Calculated properties

[r2SCAN] TiMoSi2 [C2/m]: near-Fermi-level density of states (DOS, window half-width ≈ 0.2 eV) = 0.600 states/eV per atom, ⟨v_F⟩ = 4.975 10⁵ m/s, isotropically averaged Drude plasma energy = 5.748 eV, ρ_0λ averaged over transport directions = 8.683 10⁻¹⁶ Ω m²